Task: estimate the rev-vdW-DF2 result for Mo((CH3)3CN)2(CH3NCH2)(N(CH3)2) adsorbed on Mo(110) precovered with 4.6 CN per nm² (lateral cell area: 1.75 nm²) (remark: the layer rearranges into a higher form than its reference, and a lower one may exist).
Answer: Bader charge on the adsorbate (net) -1.22 e, Δφ on adsorption -0.92 eV and largest harmonic frequency of the adsorbed species 3087 cm-1

Q: What does rev-vdW-DF2 give for Ru(Me-amd)2(CO) adsorbed on Ru(10-15) (Me-amd: N,N'-dimethylacetamidinate) (remark: some starts fell apart, so it may be short-lived)?
A: The Bader charge on the adsorbate (net) is -0.81 e, the change in work function due to adsorption of one adsorbate per 1.69 nm² is -1.10 eV and the largest harmonic frequency of the adsorbed species is 3061 cm-1.

Q: What does rev-vdW-DF2 give for the Ti(CH3CH(CH2)CH3)I3 surface species on the Al-terminated (110) facet of Al3Ti?
A: The Bader charge on the adsorbate (net) is -1.52 e, the change in work function due to adsorption of one adsorbate per 1.4 nm² is 0.02 eV and the largest harmonic frequency of the adsorbed species is 2997 cm-1.

Task: estimate the r2SCAN+rVV10 result for SiF4 on bare low-quartz SiO2(0001) with siloxane bridges (intact molecule, surface coverage 0.70 nm^-2).
Answer: Bader charge on the adsorbate (net, positive for electron loss) -0.01 e and change in vacuum level on adsorption 0.05 eV

Task: estimate the rev-vdW-DF2 result for CuCp adsorbed on Al-terminated θ-CuAl2(001).
Answer: Bader charge on the adsorbate (net) -1.13 e, change in work function due to adsorption of one adsorbate per 1.46 nm² -0.08 eV and largest harmonic frequency of the adsorbed species 3153 cm-1

Task: estimate the rev-vdW-DF2 result for CH3C(C)(CH2)NH2 on Mo/N-terminated β-Mo2N(001).
Answer: Bader charge on the adsorbate (net) -1.18 e, change in work function due to adsorption of one adsorbate per 1.08 nm² -0.55 eV and largest harmonic frequency of the adsorbed species 3415 cm-1

Q: What does r2SCAN+rVV10 give for adsorbed WF6 on bare Al(111) (intact molecule, surface coverage 0.91 nm^-2) (remark: partly dissociated, with a bond stretched by over 18%; at best metastable, as a reacted form is lower in r2SCAN+rVV10; some Bader basins are ill defined)?
A: The Bader charge on the adsorbate (net, positive for electron loss) is -2.31 e.

Q: What does rev-vdW-DF2 give for H2 on CH2CHCH2-precovered Rh(111) (3.0 CH2CHCH2/nm²) (lateral cell area: 1.01 nm²) (remark: an adsorbed state may be short-lived; it may split as it lands)?
A: The Bader charge on the adsorbate (net) is 0.01 e, the Δφ on adsorption is -0.07 eV and the largest harmonic frequency of the adsorbed species is 2269 cm-1.

Task: estimate the r2SCAN+rVV10 result for HNMe2 adsorbed on hydroxylated bixbyite In2O3(111), with 3.4 bridging OH per nm² (intact molecule, surface coverage 0.56 nm^-2).
Answer: Bader charge on the adsorbate (net, positive for electron loss) 0.09 e and change in vacuum level on adsorption -0.25 eV

Task: estimate the r2SCAN+rVV10 result for SiH3(NiPr2) adsorbed on hydroxylated wurtzite ZnO(10-10), with 3.0 terminal OH, 3.0 bridging OH and 3.0 H2O per nm² (coverage 0.75 per nm², intact) (remark: at best metastable, as a reacted form is lower in r2SCAN+rVV10).
Answer: Bader charge on the adsorbate (net, positive for electron loss) 0.04 e and change in vacuum level on adsorption -0.19 eV

Task: estimate the rev-vdW-DF2 result for Ti(CH3CH(CH3)O)3(NH2) adsorbed on N/Ti-terminated TiN(100).
Answer: Bader charge on the adsorbate (net) -0.73 e, change in work function due to adsorption of one adsorbate per 1.34 nm² -0.67 eV and largest harmonic frequency of the adsorbed species 3467 cm-1

Task: estimate the rev-vdW-DF2 result for BH3* on B-precovered Ir(111), 21.3 B nm⁻² (lateral cell area: 1.03 nm²) (remark: the surface itself rearranges; the search may have missed a lower arrangement of the layer).
Answer: Bader charge on the adsorbate (net) -0.52 e, Δφ on adsorption -0.24 eV and largest harmonic frequency of the adsorbed species 2573 cm-1

Q: What does r2SCAN+rVV10 give for HfCl4 adsorbed on GaAs(110), with one OH on each top Ga and one H on each top As (coverage 0.74 per nm², intact) (remark: the surface is metastable, as it has a lower form; at best metastable, as a reacted form is lower in r2SCAN+rVV10)?
A: The Bader charge on the adsorbate (net, positive for electron loss) is -0.10 e and the change in vacuum level on adsorption is 1.32 eV.

Q: What does r2SCAN+rVV10 give for bis(hexafluoroacetylacetonato)palladium adsorbed on bare Cu(111) (intact molecule, surface coverage 0.67 nm^-2)?
A: The Bader charge on the adsorbate (net, positive for electron loss) is -1.27 e and the ΔΦ is 0.08 eV.

Q: What does r2SCAN+rVV10 give for SiH4 adsorbed on amorphous Si3N4 with 4.3 NH2 and 4.3 NH per nm² (intact molecule, surface coverage 0.86 nm^-2) (remark: one small patch, and a learned potential made the glass; the surface is metastable, as it has a lower form)?
A: The Bader charge on the adsorbate (net, positive for electron loss) is -0.02 e and the change in vacuum level on adsorption is 0.21 eV.

Q: What does rev-vdW-DF2 give for SiH3SiH adsorbed on Ru/Si-terminated CsCl-type RuSi(110) (remark: a bond is so stretched that an adsorbate may be little more than its pieces)?
A: The Bader charge on the adsorbate (net) is 0.52 e, the change in work function due to adsorption of one adsorbate per 0.97 nm² is -0.29 eV and the largest harmonic frequency of the adsorbed species is 2110 cm-1.

Task: estimate the r2SCAN+rVV10 result for hexafluorobutadiene adsorbed on bare cubic TaN(100), distorted (intact molecule, surface coverage 0.65 nm^-2) (remark: the thin slab distorts; the surface is metastable, as it has a lower form; at best metastable, as a reacted form is lower in r2SCAN+rVV10).
Answer: Bader charge on the adsorbate (net, positive for electron loss) -1.34 e and ΔΦ 0.71 eV

Q: What does rev-vdW-DF2 give for H* on Cl-precovered, Al/Ni-terminated NiAl(110) (8.5 Cl/nm²) (lateral cell area: 0.94 nm²)?
A: The Bader charge on the adsorbate (net) is -0.42 e, the Δφ on adsorption is 0.14 eV and the largest harmonic frequency of the adsorbed species is 1396 cm-1.

Task: estimate the r2SCAN+rVV10 result for atomic F adsorbed on bare RuAl(110) (coverage 1.00 per nm²).
Answer: Bader charge on the adsorbate (net, positive for electron loss) -0.86 e, ΔΦ 0.14 eV and absolute net spin population of the adsorbate from Hirshfeld analysis 0.00 Bohr magnetons

Task: estimate the r2SCAN+rVV10 result for adsorbed SiCl4 on Si(111):H with every surface Si site bearing one H (intact molecule, surface coverage 0.87 nm^-2).
Answer: Bader charge on the adsorbate (net, positive for electron loss) -0.01 e and change in vacuum level on adsorption -0.04 eV

Q: What does rev-vdW-DF2 give for NiO(EtCp) adsorbed on Ni(111)?
A: The Bader charge on the adsorbate (net) is -0.53 e, the change in work function due to adsorption of one adsorbate per 0.85 nm² is -1.06 eV and the largest harmonic frequency of the adsorbed species is 3147 cm-1.

Q: What does rev-vdW-DF2 give for adsorbed CCHCHCHC on Si-terminated Mo5Si3(110)?
A: The Bader charge on the adsorbate (net) is -3.36 e, the change in work function due to adsorption of one adsorbate per 1.01 nm² is -0.33 eV and the largest harmonic frequency of the adsorbed species is 3054 cm-1.

Task: estimate the r2SCAN+rVV10 result for NH2 adsorbed on hydroxylated β-Ga2O3(010), with 5.8 terminal OH and 5.8 bridging OH per nm² (coverage 0.73 per nm², intact).
Answer: Bader charge on the adsorbate (net, positive for electron loss) 0.05 e, change in vacuum level on adsorption -0.35 eV and absolute net spin population of the adsorbate from Hirshfeld analysis 0.89 Bohr magnetons

Task: estimate the r2SCAN+rVV10 result for adsorbed NO on hydroxylated alpha-Al2O3(0001), 15.3 bridging OH/nm² (intact molecule, surface coverage 0.73 nm^-2).
Answer: Bader charge on the adsorbate (net, positive for electron loss) -0.07 e, change in vacuum level on adsorption 0.13 eV and absolute net spin population of the adsorbate from Hirshfeld analysis 0.97 Bohr magnetons